- heavily Al-doped 4H-SiC (P6_3mc) with 6.25% substitution on the Si sublattice (3.0×10²¹ cm⁻³), periodic array of neutral dopants, site beside 4 C (hexagonal), at the undoped r2SCAN lattice, site symmetry 3m: r²SCAN (remark: the same calculation in HSE06 missed its lab check; another form is close in energy, and other methods may prefer it) change from spin-orbit coupling in the optical effective mass (undoped host with as many holes in rigid bands) 0.0 %
- heavily Sb-doped ZnO (P6₃mc) at a doping level of 5.9×10²⁰ cm⁻³ (1.39% of Zn replaced), neutral dopants in a periodic supercell, lattice constants fixed at the undoped r2SCAN values, 3m site symmetry: r²SCAN (remark: the same calculation in HSE06 missed its lab check; another form is close in energy, and other methods may prefer it) change from spin-orbit coupling in the optical effective mass (undoped host with as many electrons in rigid bands) 0.0 %
- F-43m InP with [Te_P] = 1.2×10²¹ cm⁻³ (6.25% of P sites), periodic neutral dopants, pristine r2SCAN+rVV10 cell: r²SCAN (remark: the same calculation in HSE06 missed its lab check) change from spin-orbit coupling in the optical effective mass (undoped host with as many electrons in rigid bands) 0.0 %
- Si-doped ZnO (P63mc, 6.25% of Zn sites substituted, 2.6×10²¹ cm⁻³), periodic arrangement of neutral dopant atoms, cell size and shape as in the undoped r2SCAN bulk: r²SCAN (remark: the same calculation in HSE06 missed its lab check) change from spin-orbit coupling in the optical effective mass (undoped host with as many electrons in rigid bands) 0.0 %
- F-43m GaAs with [Si_Ga] = 1.4×10²¹ cm⁻³ (6.25% of Ga sites), periodic arrangement of neutral dopant atoms, cell size and shape as in the undoped r2SCAN bulk: r²SCAN (remark: the same calculation in HSE06 missed its lab check) change from spin-orbit coupling in the optical effective mass (undoped host with as many electrons in rigid bands) 0.0 %
- 2H polytype of MoTe2 (P63/mmc) with niobium replacing 12.5% of the molybdenum (1.6×10²¹ dopant atoms per cm³), layered bulk, ordered array of neutral dopants, undoped r2SCAN+rVV10 cell: r2SCAN on r2SCAN+rVV10 geometries (remark: the same calculation in HSE06 missed its lab check) change from spin-orbit coupling in the optical effective mass (undoped host with as many holes in rigid bands) 11 %
- Mg-doped GaN (P63mc, 6.25% of Ga sites substituted, 2.7×10²¹ cm⁻³), periodic arrangement of neutral dopant atoms, cell size and shape as in the undoped r2SCAN bulk: r²SCAN (remark: the same calculation in HSE06 missed its lab check) change from spin-orbit coupling in the optical effective mass (undoped host with as many holes in rigid bands) 0.0 %
- hafnium-doped In2O3 (Ia-3) with [Hf_In] = 1.9×10²¹ cm⁻³ (6.25% of that sublattice), periodic array of neutral dopants, site beside 6 O, at the undoped r2SCAN lattice, site symmetry 2: r²SCAN (remark: the same calculation in HSE06 missed its lab check; another form is close in energy, and other methods may prefer it) change from spin-orbit coupling in the optical effective mass (undoped host with as many electrons in rigid bands) 0.0 %
- heavily doped Ge (Fd-3m) with Al substituting for 1.56% of the host atoms (6.8×10²⁰ cm⁻³), periodic array of neutral dopants, at the undoped r2SCAN lattice, conduction band edge taken at L: r²SCAN (remark: the same calculation in HSE06 missed its lab check) change from spin-orbit coupling in the optical effective mass (undoped host with as many holes in rigid bands) 14 %